BeCd2Zn5S8 [R3m] / PBEsol / bulk modulus 74 GPa
NaKHgTe [F-43m] / PET-OMat-S (machine-learned potential) / bulk modulus 17 GPa